{"formula": "geikielite (magnesium titanate)", "sg": "R-3", "case": "(10-11) surface plane, film thickness 12.5 Å", "xc": "hybrid DFT (HSE06)", "EA [eV]": 2.13}